| crystal | symmetry | system | method | remark | result |
|---|---|---|---|---|---|
| Ti2PbC | P6_3/mmc | r2SCAN-relaxed structure | r²SCAN + Boltzmann transport with a constant mean free path | this method missed its lab check; so anisotropic that a polycrystal's value can lie far from the mean | 295 K Hall concentration (unsigned, from the mean Hall coefficient) 2.50 ×10²² cm⁻³; Hall mobility at 295 K divided by the mean free path in nm 1.97 cm²/Vs |
| electron-impact dissociative attachment of WOI gas forming WI and O⁻ | - | - | ωB97M-V//ωB97X-D3(BJ) | not checked against measurements | minimum energy thermochemically required for the reaction at 0 K 5.91 eV |
| a-InGaZnO4 | - | O atom (bonded to 1 Ga and 3 Zn at 1.81 to 2.17 Å), pristine, quenched model 4 | HSE06 on r²SCAN geometries | such values missed their lab check; a learned potential made the glass | electric quadrupole coupling constant C_Q of the O-17 nucleus 2.38 MHz |
| CH3CH* dissociation to CH3C* + H* at the (111) surface of molybdenum | - | - | harmonic transition-state theory on rev-vdW-DF2 | this method missed its lab check on barriers | log10 of the rate constant of the forward reaction in s⁻¹ at 200 °C 11.4; log10 of the rate constant of the forward reaction in s⁻¹ at 300 °C 11.5; log10 of the rate constant of the forward reaction in s⁻¹ at 400 °C 11.6; log10 of the reverse rate constant in s⁻¹ at 300 °C, per site at unit coverages 5.9 |
| CH2CH2I* dissociation to CH2CHI* + H* at the (111) surface of iridium | - | - | harmonic transition-state theory on rev-vdW-DF2 | this method missed its lab check on barriers | log10 of the rate constant of the forward reaction in s⁻¹ at 200 °C 2.1; log10 of the rate constant of the forward reaction in s⁻¹ at 300 °C 4.1; log10 of the rate constant of the forward reaction in s⁻¹ at 400 °C 5.5; log10 of the reverse rate constant in s⁻¹ at 300 °C, per site at unit coverages 3.6 |
| slab model of the monoclinic ZrO2 (-111) surface (P21/c, free-standing, 2 cation layers) | - | 4 H2O(ads) per side per cell, cell area 44 Å² | r²SCAN+rVV10 | not checked against measurements; some molecules are loosely bound and turn easily; sensitive to the arrangement of H | absolute vacuum-level difference between the two surfaces 0.00 eV; ionisation energy change ΔIE from the bare film (bulk band-edge reference, two-face average) -1.44 eV |
| Ru2Al3 | I4/mmm | Cl trapped at a vacancy of Al, energetically preferred Al site, Cl adjacent to 4 Ru and 5 Al, includes forming the vacancy, chlorine uptake from HCl giving off H2, removed atom going to pure aluminum | PBEsol on rescaled r²SCAN geometries | not checked against measurements | solution energy without ZPE correction 3.24 eV; zero-point-corrected dissolution energy (zero-point term from r²SCAN) 3.24 eV |
| porous organosilicate glass (SiCOH) with two methyl groups to three Si (modelled as Si27C18O45H54) | - | reaction Si-CH3 + H2O → Si-OH + CH4 of one molecule with one Si-CH3 bond, at one 1.84 Å bond picked as typical, with the attacked Si bonded to 3 O and 1 C, and the leaving C to 3 H and 1 Si at angles of 111°, 111° and 112° to the bond, at the transition state | r²SCAN+rVV10 | the glass is a bond-switching model | Bader effective charge of the Si being attacked 3.20 e; AIM charge on the departing carbon atom -0.64 e; partial charge (Bader) on the molecule's O -1.37 e; Bader charge on the transferred H atom 0.48 e |
| rutile-type TiO2 with 2 substitutional Al on the Ti sublattice and 1 vacancy on the O sublattice per 8-formula-unit cell | - | single-domain Cm phase, lowest-energy configuration sampled, clamped at its stress-free lattice, 0 K, parent rutile axes ordered a ≤ b | r²SCAN+rVV10 with PBEsol's Born charges and ε∞ | this method missed its lab check; a lower form of the rutile cell exists; undoped rutile TiO2 comes out much too soft | average static permittivity ⟨ε_s⟩ 42.0; static relative permittivity along the a axis 29.4; b-axis static k value 29.4; static dielectric constant along c 67.2 |
| amorphous indium gallium zinc oxide with an atomic ratio of In:Ga:Zn = 1:3:2 | - | O atom (neighbours Ga at 1.96 Å (which has 5 O), In at 2.18 Å (6 O), Zn at 2.29 Å (5 O); H at 0.990 Å; 0.99 Å from the defect) at an O vacancy holding two H (charge +1; as one H on metal and a hydroxyl; the missing O was bonded to 2 Ga and 2 Zn; nearest metals Zn at 1.7 Å, Ga at 1.9 Å, Ga at 2.3 Å, Zn at 2.5 Å and Ga at 3.4 Å) | LAK on r²SCAN geometries | a learned potential made the glass; it may ionize in a larger cell; this form is never the stable one in HSE06 | l = 0 component of the spin population in the atom's PAW augmentation sphere 0.007 electrons; spin-up minus spin-down p occupancy of the atom's PAW sphere 0.068 electrons |
| amorphous indium gallium oxide with an atomic In:Ga ratio of 1:1 | - | O atom (bonded to 3 In; 1.54 Å from the defect) at interstitial H (charge -1; as a hydroxyl; nearest metals Ga at 2.3 Å, In at 2.5 Å, In at 2.7 Å, In at 2.7 Å and In at 2.9 Å) | HSE06 on r²SCAN geometries | such values missed their lab check; a learned potential made the glass; metals trap two of the electrons, and in HSE06 such forms are almost never as stable as charge +1 | electric quadrupole coupling constant C_Q of the O-17 nucleus 4.00 MHz |
| interstitial H near the interface of amorphous Al2O3 on β-Ga2O3(-201) | - | 0.0 Å into the β-Ga2O3 from interface 2, bonded to 1 O at charge +1, bonded to 1 Ga at charge -1, Fermi level at the VBM of β-Ga2O3, against H2 molecules | DFT-r2SCAN | one site in one model; its depth differs with its charge; not checked against measurements | E^f (q = -1) 3.58 eV |
| TiSi2 | Fddd | Co-for-Si substitution, cell axes in order of increasing length a, b, c | DFT-r2SCAN | not checked against measurements; it's magnetic in only some functionals | E_f − E_f,min for Co sites, Ti-rich limit bounded by zero native defect formation energy 0.00 eV; E_f − E_f,min for Co sites, Si-rich limit bounded by zero native defect formation energy 4.04 eV; ΔE_f relative to the most stable Co site (midpoint chemical potentials) 1.30 eV |
| alpha-Al2O3 | - | H–C complex (H_i–C_O), lowest-energy structure taken separately for each charge | DFT-r2SCAN | not checked against measurements | lowest principal value of the elastic dipole tensor for q = -1, E_F = E_VBM (positive = expansive) 6.4 eV; P_2 (principal elastic dipole components ordered P_1 ≤ P_2 ≤ P_3, positive = expansive), q = -1, E_F = E_VBM 15.1 eV; largest eigenvalue of the defect force-dipole tensor at charge -1, with the Fermi level at the valence band edge (positive when the defect expands the lattice) 17.4 eV |
| one V atom on free-standing graphene with a four-atom vacancy (one C plus its three nearest neighbours removed) whose 6 rim atoms each carry one H | - | - | r²SCAN+rVV10 | not checked against measurements; may not be converged; leaving the opening costs more | trans-sheet penetration energy barrier measured from the as-landed position 0.43 eV |
| fivefold site of ScF3(100) | - | reaction Sc* + F* + Ga(NMe2)3(g) → Sc(NMe2)* + GaF(NMe2)2(g) at a top Sc atom (originally bonded to 5 F), surface area of 1.62 nm² per cell | HSE06-D3(BJ)//r²SCAN+rVV10 | not checked against measurements; a state may be metastable | reaction energy ΔE for taking up the ligand 0.47 eV |
| beta-Ga2O3 | C2/m | vacancy of O next to a vacancy of O, on the O site with 3 Ga neighbours at a mean 1.87 Å and the O site with 3 Ga neighbours at a mean 1.87 Å, net spin 1 μB at charge +1 and 0 μB at charge 0, in a metastable form at charge +1 | HISS | one charge is never the lowest (negative U) | mass-weighted structural difference ΔQ = (Σ m_i ΔR_i²)^½ between charge states +1 and 0 3.47 amu^½ Å; maximum atomic displacement between charge states +1 and 0 0.26 Å |
| NiSi | Pnma | (100)-oriented surface, outer planes as cut: Ni/Ni/Si/Si at depths of 0.0/0.1/1.0/1.7 Å, axes: 5.2 × 3.4 × 5.6 Å | RPBE//rev-vdW-DF2 | not checked against measurements | surface energy per unit area (at mid-range chemical potentials) 2.24 J/m² |
| CH3C(C)NC(CH3)NC(CH2)CH2 adsorbed on the Cu(111) surface | - | - | rev-vdW-DF2 | - | smallest bond length between C of the adsorbate and Cu of the surface 1.91 Å; smallest bond length between N of the adsorbate and Cu of the surface 1.99 Å; d_max(C-C) within the adsorbate 1.51 Å; longest C-N bond length in the adsorbate 1.41 Å |
| oxygen vacancy in an O-rich Mo(110)/m-HfO2(010)/Mo(110) stack (5.6 additional O per nm²) | - | site in the monoclinic-phase HfO2 film with 4 Hf bonds, 4.4 Å from the electrode's outermost plane at interface 1, 9.4×10¹³ cm⁻² | DFT-r2SCAN | one site in one model; only its sign was checked against measurements | ΔΦ_e, positive for increasing effective work function -0.02 eV |
| amorphous SiO2 surface with an OH density of 4.1 nm⁻² | - | reaction O-H* + (O)2Al(OiPr)* → (O)3Al* + iPrOH (later ligand exchange; following O-H* + AlMe2(OiPr) → O-AlMe(OiPr)* + CH4 and then O-H* + O-AlMe(OiPr)* → (O)2Al(OiPr)* + CH4; the grafted Al is bonded to two O, one OH and one Si of the surface), A = 1.45 nm² per surface cell | HSE06-D3(BJ)//r²SCAN+rVV10 | r2SCAN+rVV10 missed its lab check on barriers; one patch of a glass that a learned potential made | activation barrier 0.47 eV; barrier for the back reaction of the adsorbed products 0.30 eV; overall barrier height, largest energy difference between any state and a later, higher one, counting desorption 2.41 eV |
| K2SrIn7 | Cmcm | r2SCAN structure, axes a < b < c | LAK | - | areal ballistic conductance for transport normal to the (111) plane 0.194 ×10¹⁵ S/m² |
| bare W(110) | - | butylsilane adsorbed, 1.13 nm² cell | transition-state theory on optB88-vdW//r²SCAN+rVV10 | not checked against measurements | molecular desorption activation energy from the local Arrhenius slope at 250 °C 2.86 eV; decadic logarithm of the molecular desorption rate constant in s⁻¹ at 150 °C -15.4; decadic logarithm of the molecular desorption rate constant in s⁻¹ at 250 °C -8.9; decadic logarithm of the molecular desorption rate constant in s⁻¹ at 350 °C -4.5; decadic logarithm of the molecular desorption rate constant in s⁻¹ at 450 °C -1.3 |
| S–Bi pair (neutral atoms, isolated) | - | lowest-energy state found, with respect to the isolated atoms | scalar-relativistic Hartree-Fock | not checked against measurements; lacks spin-orbit coupling, which matters here | interatomic potential at 1 Å 169.0 eV; interatomic potential at 1.1 Å 113.4 eV; interatomic potential at 1.2 Å 77.04 eV; interatomic potential at 1.3 Å 52.29 eV; interatomic potential at 1.4 Å 35.02 eV; interatomic potential at 1.5 Å 22.90 eV |